Calculated properties

PBEsol on rescaled r2SCAN geometries run on MoSi2 in I4/mmm, no. 139, freestanding 0.78 nm (001) film, atomic layers: 6, termination: Si on Mo (both surfaces), as-cut outer layer spacing: 1.29 Å, adsorbate: Cl (ordered, top surface), coverage: 9.7 atoms/nm², temperature: 300 K, current direction: [010] (remark: not checked against measurements; the adsorbed atoms are so close that they probably repel and overlap) finished: Sharvin conductance per unit width with EF shifted by -0.2 eV = 5.37 G₀/nm, Sharvin conductance per unit width with EF shifted by -0.1 eV = 5.10 G₀/nm, Sharvin conductance per unit width with EF shifted by +0.1 eV = 7.92 G₀/nm, Sharvin conductance per unit width with EF shifted by +0.2 eV = 5.61 G₀/nm
harmonic transition-state theory on r2SCAN+rVV10//rev-vdW-DF2 run on elementary step Mo(CH2CHCH2)* + * → Mo(CH2CHCH)* + H* on Mo(110) (remark: the same calculation in rev-vdW-DF2 missed its lab check on barriers) finished: decadic logarithm of the forward rate coefficient in s⁻¹ at 200 °C = 5.0, decadic logarithm of the forward rate coefficient in s⁻¹ at 300 °C = 6.5, decadic logarithm of the forward rate coefficient in s⁻¹ at 400 °C = 7.5, common logarithm of the rate constant of the back reaction in s⁻¹ per site, at 300 °C and unit coverages = 2.9
rev-vdW-DF2 on r2SCAN+rVV10 geometries run on OH-containing amorphous SiO2 (OH/Si molar ratio 1/6, cell composition Si36O75H6), one Kr atom, bottleneck geometry for a single cell: centre to nearest atom of the empty glass 0.87 Å, shortest guest–glass separation Kr···H 2.74 Å (remark: not checked against measurements; the glass is a bond-switching model) finished: overall permeation barrier along the optimal minimum-energy path (MEP) through the glass, referenced to the isolated gas species = 1.00 eV, ETS − E_min for diffusion (TS: highest point of the easiest path through the glass, min: lowest-energy site) = 1.14 eV
ωB97M-V//ωB97X-D3(BJ) run on gaseous VI, name: vanadium monoiodide (remark: a ground state's spin is unsure) finished: energy change of the anion on relaxation from the neutral geometry = -0.09 eV
r2SCAN meta-GGA run on Ge in Fd-3m, no. 227, tensile loading in the [211] direction, uniaxial stress state finished: volumetric strain at a tensile strain of 1% = 0.6 %, volumetric strain at a tensile strain of 2.5% = 1.6 %, volumetric strain at a tensile strain of 5% = 3.3 %, volumetric strain at a tensile strain of 7.5% = 5.1 %, volumetric strain at a tensile strain of 10% = 6.8 %, volumetric strain at a tensile strain of 12.5% = 8.5 %
LAK + Boltzmann transport with a constant mean free path run on Rh4Pb5 in Fmmm, no. 69, crystal structure from r²SCAN, cell edges a, b, c in order of increasing length (remark: the same calculation in r2SCAN missed its lab check) finished: apparent charge-carrier density from the modulus of the mean Hall constant at 295 K = 2.08 ×10²² cm⁻³, Hall mobility per nanometre of carrier mean free path (T = 295 K) = 1.12 cm²/Vs
HSE06 on r2SCAN geometries run on amorphous Ga-Zn mixed oxide with a molar Ga-to-Zn ratio of 1:2, O atom (bonded to 1 Ga and 3 Zn; 3.71 Å from the defect) at an O vacancy holding two H (charge +2; as one H on metal and a hydroxyl; the missing O was bonded to 2 Ga and 1 Zn; nearest metals Ga at 1.8 Å, Ga at 1.9 Å, Zn at 2.3 Å, Zn at 2.7 Å and Zn at 3.6 Å) (remark: such values missed their lab check; a learned potential made the glass) finished: ¹⁷O quadrupolar coupling constant C_Q = 3.74 MHz
r2SCAN+rVV10 run on polar o-Hf0.5Zr0.5O2 with 3.12% of the cations replaced by Ba and 1.56% of the O sites left vacant as compensation, biaxially strained (-3%) (111) film, one Zr16Hf15BaO63 special quasi-random supercell, monodomain state, direction 1 the long axis and direction 3 the polar axis, with P measured from fluorite finished: clamped-ion piezoelectric constant e33 = 0.59 C/m², ion-relaxation contribution to e33 = -3.21 C/m², C33 (clamped-ion) = 455 GPa
r2SCAN ΔSCF on r2SCAN+rVV10 geometries run on (-111)-oriented monoclinic ZrO2 after surface hydroxylation (4.5 × 10¹⁴ OH/cm² in bridging sites), Si atom (bonded to N and 3 C) of intact adsorbed SiMe3(NMe2), adsorbed at an areal density of 0.75/nm² (remark: its lab check passed, but had no case like this; a bond of the surface opens) finished: Si 2p3/2 binding energy (referenced to the vacuum level of the adsorbate-free surface, calibrated to one measured line) = 105.62 eV
r2SCAN meta-GGA run on an O vacancy near the interface of amorphous HfO2 on amorphous InGaZnO4, 0.1 Å into the amorphous InGaZnO4 from interface 2, total charge +2, reaction: H in the O vacancy + H on a nearby anion → the vacancy + H2 (remark: one path at one site in one model; the reactants have a lower arrangement; not checked against measurements) finished: forward energy barrier = 0.66 eV, energy difference between final and initial states, E_f − Ei = 0.52 eV
ωB97X-D3(BJ) run on gaseous Mo(CO)5(CNMe)⁺, doublet, cation of: pentacarbonyl(methyl isocyanide)molybdenum finished: energy of zero-point vibrations = 2.414 eV
transition-state theory on optB88-vdW//r2SCAN+rVV10 run on amorphous Al2O3 with 7.2 OH per nm², reaction O-H* + acetone → O-(acetone·H)*, 1.11 nm² cell, gas at 10 Pa (remark: r2SCAN+rVV10 missed its lab check on sticking probabilities; includes a surface proton's move; one patch of a glass that a learned potential made; the slab has a lower form; with estimated vibrations) finished: log10 of the rate constant from the adsorbed state in s⁻¹ at 250 °C = 1.0
rev-vdW-DF2 on r2SCAN+rVV10 geometries run on Nb2O5 glass, one He atom, energetically preferred site in one glass model, centered 3.05 Å from the nearest atom of the unperturbed network, closest approach He–O at 3.06 Å (remark: not checked against measurements; a learned potential made the glass) finished: solution energy E_sol (gas-phase reference, negative = bound) = -0.06 eV
RPBE ΔSCF on r2SCAN+rVV10 geometries run on bare Ir(111) surface, surface Ir atom (bonded to 9 Ir, and to C and Cr of the adsorbate; 0.2 Å above the adsorbate-free surface's top heavy atom) beside reacted Cr(CO)6 (split into C4CrO4 (on Ir) and 2 × CO (on Ir)), adsorbed at an areal density of 0.98/nm² (remark: its lab check passed, but had no case like this; other products may be lower) finished: Ir 4f7/2 XPS peak position on a Fermi-referenced binding-energy scale calibrated with one measured line = 60.66 eV, Ir 4f7/2 relative binding energy (substrate line set to zero) = -0.15 eV
r2SCAN+rVV10 run on pristine Cu(111), H2O adsorbed on a full inhibitor layer of pyridine (bound by pyridine → C5H4N* + ½ H2; 4.7 per nm²), 1.48 nm² supercell finished: nearest-neighbor distance from the molecule's H to surface C = 2.37 Å, net molecular charge in the adsorbed state (Bader partitioning) = -0.03 e
ωB97M-V//ωB97X-D3(BJ) run on the gas-phase dissociation ZnH(iPr)⁺ → Zn(iPr)⁺ + H (remark: not checked against measurements) finished: ΔE_diss(0 K) = 1.73 eV